DFT results

According to HSE03, Sc4PSe3 (Pm-3m) (+2% biaxial strain in the (111) plane, other dimensions held) (remark: without LO-TO splitting) has a highest phonon wavenumber at q = 0 (without LO–TO splitting) of 271 cm^-1.
According to r²SCAN+D3(BJ), SnZrS2Te2 (#8) has a lowest zone-center optical phonon frequency (negative if imaginary) of 39.01 cm^-1.
According to DFT (PBEsol), RbIrS2 (#160) (with the lattice vectors of CsIrS2) has a lowest zone-center optical phonon frequency (negative if imaginary) of 65.77 cm^-1.
At the MACE-MPA-0 (machine-learned potential) level, MgZrAu2Si2 (#187) shows an elastic stiffness coefficient c44 of 57.99 GPa, a ν (Hill average) of 0.298, a polycrystalline longitudinal sound velocity of 4.443 km/s, a transverse acoustic velocity vT in polycrystalline form of 2.382 km/s and a θD from the mean sound velocity of 304.5 K.